When BCl3 adsorbed on Si(100)-(2×1), with one Br on each dimer atom (coverage 0.85 per nm², intact) is calculated with HSE06-D3//r2SCAN+rVV10 (remark: not checked against measurements), the adsorption energy (negative if bound) is -0.33 eV.
We ran r2SCAN molecular dynamics on the recoil ejection of N from the surface of (111) surface of copper, initially bare, with 9.1 nitrogen atoms added per square nanometer (kick along the outward normal to the N atom, which has 3 N-Cu bonds to the surface and is outermost, 0.66 nm² cell at 0 K) (remark: not checked against measurements) and found that its outward E_kin of N after escape (estimate for 5.748 eV recoil) is 0.13 eV and its outward E_kin of N after escape (estimate for 7.903 eV recoil) is 2.37 eV.
We ran r2SCAN on HSE06 geometries on an Os-on-Si substitution (OsSi) in alpha-quartz silica (No. 154) (charge -1, spin 3/2, about C2 symmetry, nucleus: Os with 4 O at 1.93 to 1.94 Å, part of the defect and with the most spin) and found that its integrated spin magnetization in the atom's Voronoi volume is 2.202 electrons.
When an N vacancy near the interface of SiO2 deposited on the polar faces of Al0.25Ga0.75N (3.9 Å into the Al0.25Ga0.75N from interface 1, the metal face, (0001), of Al0.25Ga0.75N against SiO2, at a site bonded to 2 Al + 2 Ga) is calculated with r2SCAN (remark: one site in one model; a metastable level in HSE06; includes a wider rearrangement of the stack; not converged with the cell's size; an unsure charge correction; the same calculation in HSE06 missed its lab check), the +3/+2 trap level above the Al0.25Ga0.75N valence band edge is 0.07 eV.
We ran PBE0-D3(BJ)//ωB97X-D3(BJ) on IrF5I + HI → IrF4I2 + HF (gas-phase protonolysis) (remark: the same calculation in ωB97M-V missed its lab check on activation energies; strong spin-orbit coupling is left out) and found that its quartet-path TS enthalpy at 298 K, elementary step 1 of 2, from separated reactants is 7.3 kJ/mol.
When an ordered monolayer of the thiol C7H8S (R-SH → RS* + ½ H2, R = benzyl) on Rh(111) (clean surface) (4.6 molecules per nm², 2 per cell) is calculated with rev-vdW-DF2 (remark: not checked against measurements), the grafting energy per molecule from the vapour onto the ungrafted surface (favourable when negative) is -2.20 eV, the monolayer formation energy per unit area from the uncoated surface and the gas (negative if favourable) is -10.1 eV/nm² and the WF of the uncoated surface is 5.46 eV.
We ran r2SCAN on Ge_2Si≡Ge• near SiO2 on relaxed Si0.25Ge0.75(001) (0.5 Å into the Si0.25Ge0.75 from interface 2, total charge 0, reaction: Ge-H → H in one of that atom's back bonds) (remark: one path at one site in one model; the same calculation in HSE06 missed its lab check) and found that its activation energy of the forward reaction is 1.38 eV.
When OH on unpassivated IrO2(110) (coverage 0.83 per nm², intact) is calculated with r2SCAN+rVV10 (remark: the program warned about an electronic state; the thin slab distorts), the Q_Bader(adsorbate), net is -0.40 e, the adsorption-induced work function change is 0.24 eV and the adsorbate spin magnetic moment from Hirshfeld partitioning (absolute value) is 0.00 Bohr magnetons.
When the reaction Ru(C2H5)Cp(CO)2* → Ru(CH3CH)Cp(CO)2* + H* on Ru(10-15) precovered with 8.9 O per nm² (1.69 nm² cell) is calculated with harmonic transition-state theory on optB88-vdW//rev-vdW-DF2 (remark: the same calculation in rev-vdW-DF2 missed its lab check on clean surfaces' barriers; the layer has a lower arrangement that the search missed; the layer rearranges into a higher form than its reference, and a lower one may exist; the search may have missed a lower arrangement of the layer; any barrier to entering the layer is left out; may be too fast, as any rise to the separated fragments isn't counted), the log10 of the unblocked reaction probability per gas-surface encounter at 300 °C (no blocking by the layer) is 0.0.
When the Mg–N complex (MgC–NC) in cubic diamond (carbon) (charge +1, spin 1, about C3v symmetry, nucleus: C with 4 C at 1.53 to 1.54 Å, 3.7 Å from the atom with the most spin, mean of 6 alike) is calculated with r2SCAN on HSE06 geometries (remark: in a test radical the isotropic part was over 25% off the all-electron value), the isotropic ¹³C hyperfine coupling constant is 2.93 MHz and the axial component b of the carbon-13 hyperfine tensor (A∥ = a + 2b) is 0.89 MHz.
When the reaction Cu(hfac)* → Cu(CF3C(O)CC(CF3)O)* + H* on Al/Cu-terminated θ-CuAl2(101) (hfac: hexafluoroacetylacetonate) is calculated with rev-vdW-DF2 (remark: the barrier may be too low, as DFT didn't follow the whole path), the C–H distance in the transition state, breaking bond is 1.53 angstrom, the TS imaginary mode frequency with a frozen slab (absolute value) is 1131 cm-1, the net adsorbate charge at the transition state from Bader analysis is -2.90 e and the ZPE correction to E_a,fwd is -0.21 eV.
We ran PBEsol ΔSCF on HSE06 geometries on a Si atom (bonded to 4 O at 1.60 to 1.74 Å; 2.9 Å from the defect's centre; 0.3 Å into the amorphous SiO2 from the interface) at an O vacancy (charge 0; 1.3 Å into the amorphous SiO2 from the interface) in a stack of amorphous SiO2 on (-201) β-Ga2O3 (remark: atoms' shifts narrowly missed their lab check; one small model of the interface; the frozen core made Si's shifts 12% too large in test molecules) and found that its core-level shift (CLS) of Si 2p from its mean binding energy inside the pristine (defect-free) amorphous SiO2 is 0.27 eV, its Si 2p initial-state shift with respect to the average binding energy in the interior of the amorphous SiO2 without the defect is 0.73 eV and its Si 2p binding energy shift arising from final-state effects, relative to the average line inside the amorphous SiO2 in the absence of the defect is -0.46 eV.
We ran r2SCAN on a Ga atom (bonded to 4 O; 3.32 Å from the defect) at interstitial H (charge -1; as a hydroxyl; nearest metals Ga at 2.5 Å, Ga at 2.5 Å, Ga at 2.7 Å, Ga at 3.2 Å and Ga at 3.2 Å) in amorphous Ga2O3 (remark: such values missed their lab check; a learned potential made the glass; metals trap two of the electrons) and found that its ⁷¹Ga quadrupolar coupling constant C_Q is -11.6 MHz and its η_Q is 0.11.
We ran PBEsol on the band of the antisymmetric Al-O stretch of O bonded to three Al (mixed with the Al-O stretch of O bonded to Al and Mo; the higher in wavenumber of 2 such; one mode per cell) at the reacting site after the step MoO2Cl2 → MoOCl2* + O* on bare (111)-oriented Al (1.1 nm² cell) (remark: the product may have lower forms) and found that its average bond length for the stretching mode is 1.839 angstrom.
When [NiF(H2O)5]2+ in water (octahedral, doublet) is calculated with B3LYP-D4/C-PCM with 12 explicit outer waters (remark: a species may have a lower form), the Ni–F bond length (avg.) is 1.851 angstrom, the mean Ni–O(water) bond distance is 1.982 angstrom, the number of hydrogen bonds donated to outer-sphere water molecules is 10 and the number of solute–outer water hydrogen bonds with the solute as acceptor is 4.
We ran RPBE//r2SCAN+rVV10 on a neutral Ga atom on Si's site in clean Si(001)-2×1, strained by +1.5% in its plane (2.44 nm² cell) (remark: r2SCAN+rVV10 missed its lab check; a bare dimer is flat rather than buckled in some state; may include the trapping of the dopant's carrier; on this stretched face a flat dimer may be lower) and found that its E(top layer) − E(layer 9) is -1.15 eV, its E_seg, 9th → 2nd layer (negative if favorable) is -0.58 eV, its ΔE(9→3) between dimer rows, negative when favorable is -0.21 eV, its segregation energy from the ninth to the third atomic layer (under a dimer row), negative if favourable is -0.54 eV, its segregation energy from layer 9 to layer 4 (between dimer rows), negative if favorable is -0.23 eV and its ΔE_seg (L9 → L4, sub-dimer-row site), <0 favourable is -0.07 eV.
When an In atom (bonded to 6 O; 2.71 Å from the defect) at interstitial H (charge -1; as a hydroxyl; nearest metals Zn at 2.2 Å, Zn at 2.2 Å, Zn at 2.6 Å, In at 2.7 Å and In at 2.9 Å) in In-Zn-O in the amorphous phase (In:Zn at. ratio 1:2) is calculated with LAK on r2SCAN geometries (remark: such values missed their lab check, which had only other elements; a learned potential made the glass; it may ionize in a larger cell; metals trap two of the electrons, and in HSE06 such forms are almost never as stable as charge +1), the ¹¹⁵In quadrupolar coupling constant C_Q is 199 MHz.
When randomly placed Ni atoms on Si sites in Ni2Si (Pnma) (6.2 per 100 lattice sites, or 19% of the Si sites, begun with parallel moments, atoms at rest, averaged over directions) is calculated with LDA + Kubo-Greenwood on PBEsol geometries, the spin-up residual resistivity (spin parallel to the initial moments) is 160 uOhm cm and the ρ_0↓ (↓ = spin antiparallel to the starting moments) is 160 uOhm cm.
When Si on La's site next to Si on La's site in hexagonal La2O3 (P-3m1) (charge 0) is calculated with r2SCAN, the net Bader charge of one oxygen atom located 1.5 Å from the centre of the defect is -1.52 e, the net Bader charge of one oxygen atom located 2.0 Å from the centre of the defect is -1.54 e, the O Bader charge averaged over 2 atoms located 2.3 Å from the center of the defect is -1.54 e, the O Bader charge averaged over 2 atoms located 3.2 Å from the center of the defect is -1.56 e, the La Bader charge averaged over 2 atoms located 3.4 Å from the center of the defect is 2.10 e and the net Bader charge of one oxygen atom located 3.5 Å from the centre of the defect is -1.39 e.
When the O interstitial near the SiO2/4H-SiC(11-20) interface (3.5 Å into the amorphous SiO2 from interface 1, bonded to 1 O + 1 Si at charge +1, bonded to 2 Si at charge -2) is calculated with r2SCAN (remark: one site in one model; not converged with the cell's size; its depth differs with its charge; the same calculation in HSE06 missed its lab check), the Fermi level above the 4H-SiC VBM at which charge states 0 and -2 have equal formation energy is 0.53 eV.
When cleavage of the Si–O bond in Si(CH3)(OH)2-OSiH3, a molecular model of low-k organosilicate glass, by the OH⁻ ion in water (4 further explicit waters, etchant at 1 mol/L, associative path) is calculated with LC-ωPBE-D3(BJ)/SMD//B3LYP-D4 (remark: this method missed its lab check), the Gibbs free energy of the reactant complex relative to the separated reactants at 25 °C is -12.3 kJ/mol, the relative Gibbs energy of TS1 (Si-O formation, 25 °C, separated reactants taken as zero) is 55.9 kJ/mol, the Gibbs free energy of the intermediate (adduct) relative to the separated reactants at 25 °C is 32.2 kJ/mol, the free energy of the second transition state (Si–O bond breaking) relative to the isolated reactants at 25 °C is 45.9 kJ/mol and the Gibbs free energy change from the separated reactants to the product complex at 25 °C is -8.0 kJ/mol.
We ran transition-state theory on RPBE//r2SCAN+rVV10 on the ligand transfer F* + AlCl(CH3)2 → CH3* + AlFCl(CH3), which hands CH3 to a top Sr atom (originally bonded to 7 F) on SrF2(111) (1.29 nm² cell) (remark: r2SCAN+rVV10 missed its lab check on barriers; a higher saddle may lie on the way) and found that its log10 of the rate in s⁻¹ at which a free site reacts over the barrier with the gas at 1 Torr, 350 °C is -13.9, its log10 of the kinetic constant in s⁻¹ for the adsorbed molecule passing over the barrier at 150 °C is -15.0, its log10 of the kinetic constant in s⁻¹ for the adsorbed molecule passing over the barrier at 250 °C is -9.7 and its log10 of the kinetic constant in s⁻¹ for the adsorbed molecule passing over the barrier at 350 °C is -6.1.
When an O atom (bonded to 3 Ga; 3.40 Å from the defect) at an O vacancy (charge +2; the missing O was bonded to 3 Ga; nearest metals Ga at 1.8 Å, Ga at 2.2 Å, Ga at 2.5 Å, Zn at 2.9 Å and Zn at 3.8 Å) in Ga-Zn-O in the amorphous phase (Ga:Zn at. ratio 1:1) is calculated with r2SCAN (remark: not checked against measurements; a learned potential made the glass; includes a lasting rearrangement of the glass; without the cell's charged background, about 0.2 eV higher per unit of positive charge; with the core hole its sign may differ), the ΔE_B(O 1s, initial state) with respect to the pristine-film O average is 0.55 eV and the O 1s binding energy shift in the initial-state approximation, relative to the same atom without the defect is -0.11 eV.
When the aqueous reaction step H3PO4 + Ti(OH)3(OTiF2(OH)) → TiF2(OH)(OP(O)(OH)2) + Ti(OH)4 (undissociated molecules at 1 mol/L in pure water, no explicit solvent) is calculated with PBE0-D3(BJ)/SMD//B3LYP-D4 (remark: checked against only a few measurements), the Gibbs free energy change for the reaction at 25 °C is 12.8 kJ/mol.
We ran harmonic transition-state theory on RPBE//rev-vdW-DF2 on the reaction Mo(CH2CHCH2)Cp(CO)2* → Mo(CH2CHCH2)Cp(CO)* + CO* on Mo(110) precovered with 11.4 O per nm² (1.75 nm² cell) (remark: the layer rearranges into a higher form than its reference, and a lower one may exist; the layer has a lower arrangement that the search missed; only an estimate, as no saddle converged; may be too fast, as any rise to the separated fragments isn't counted; the reactant is unbound in this method, so this means little) and found that its log10 of the forward rate constant in s⁻¹ at 200 °C is -4.4, its log10 of the forward rate constant in s⁻¹ at 300 °C is -1.6 and its log10 of the forward rate constant in s⁻¹ at 400 °C is 0.4.
When aqueous [TaO(C9H6NO)(OH)3]⁻ (distorted octahedral, singlet, ligand bound by 1 phenolic O and 1 ring N; ligand, in any protonation state: 8-hydroxyquinolinate) is calculated with ωB97M-V/SMD//B3LYP-D4 with no outer waters, the Ta–ligand phenolic O Wiberg bond index is 0.53, the Wiberg bond order of the Ta–N(ring) bond is 0.23, the Wiberg bond index (WBI) of the Ta–oxo bond is 1.60, the min. Ta–O(hydroxo) Wiberg bond order (WBO) is 0.70 and the maximum Ta–OH Wiberg bond index is 0.75.
When the reaction Si-C + CH3OH → Si-OCH3 + H-C of one molecule with one Si-C bond in hydrogenated amorphous silicon carbide (a-SiC:H, 42 at.% H, Si40C44H60 cell) (at one 1.91 Å bond picked for a low transition state, with the attacked Si bonded to 1 H and 3 C, and the leaving C to 1 H and 3 Si at angles of 101°, 103° and 131° to the bond) is calculated with rev-vdW-DF2 on r2SCAN+rVV10 geometries (remark: not checked against measurements; the glass is a bond-switching model), the pre-reactive complex energy relative to the separated reactants (free molecule and empty glass) is 0.42 eV.
We ran RPBE//rev-vdW-DF2 on the reaction SiICH3* → SiCH3* + I* on Si-terminated ZrSi2(021) (axes c < a < b) and found that its activation energy (E_a) relative to the adsorbed reactant state is 0.23 eV.
When the band of the C-H stretch of CH3 bonded to N (the lower in wavenumber of 2 such; 2 modes per cell) at the reacting site after the step SiMe3* → SiMe2* + Me* (earlier: SiMe3(NMe2) dissociates at its bond to NMe2) on bare (111)-oriented Ir (1.0 nm² cell) is calculated with PBEsol (remark: not checked against measurements; the product may have lower forms), the absolute IR intensity A per cell (E-field perpendicular to the surface) is 2.3 km/mol.
We ran harmonic transition-state theory on rev-vdW-DF2 on the reaction SiH3N(C(CH3)(NCH(CH3)2))(CH(CH3)2)* → iPr-amd* + SiH3* on Co(0001) (iPr-amd: N,N'-diisopropylacetamidinate) (remark: this method missed its lab check on barriers; a lower, chelated state may have been missed; the path may rise further; it probably has a faster way to split; only an estimate, as no saddle converged; further bonds break past the saddle) and found that its log10 of the forward rate constant in s⁻¹ at 200 °C is 8.4, its log10 of the forward rate constant in s⁻¹ at 300 °C is 8.8 and its log10 of the forward rate constant in s⁻¹ at 400 °C is 9.2.
We ran HSE06 on the Be–Mg complex (BeB–MgB) in cubic boron nitride (No. 216) (in its lowest form at each charge) (remark: the pair may not be bound; not checked against measurements) and found that its V_rel (q = -2, E_F = VBM) is 13.2 Å³, its defect relaxation volume in charge state -2 at E_F = E_CBM is 12.2 Å³, its minimum dE_f/dε over defect orientations for biaxial tensile strain in the (001) plane, q = -2, E_F at the VBM is -538 meV/%, its largest (most positive) strain derivative of the formation energy among defect orientations, (001) biaxial tension, charge state -2, Fermi level at the valence band maximum is -485 meV/%, its strain sensitivity of the defect formation energy under [110] uniaxial tensile stress, signed minimum over orientations (q = -2, Fermi level at VBM) is -280 meV/% and its formation energy change per unit tensile strain under [110] uniaxial stress, highest value over orientations, q = -2, E_F at the valence band maximum is -223 meV/%.
When Ag on Zn's site next to Li on Zn's site in wurtzite ZnO (P63mc) (in its lowest form at each charge) is calculated with HSE06 (remark: the pair may not be bound; not checked against measurements), the V_rel (q = -2, E_F = VBM) is 4.4 Å³, the defect relaxation volume in charge state -2 at E_F = E_CBM is -0.8 Å³, the linear strain dependence of the formation energy under in-plane biaxial tension on (001), defect charge -2, Fermi level pinned at the valence band edge is -29 meV/%, the strain sensitivity of the defect formation energy under [100] uniaxial tensile stress, signed minimum over orientations (q = -2, Fermi level at VBM) is -9 meV/% and the formation energy change per unit tensile strain under [100] uniaxial stress, highest value over orientations, q = -2, E_F at the valence band maximum is -7 meV/%.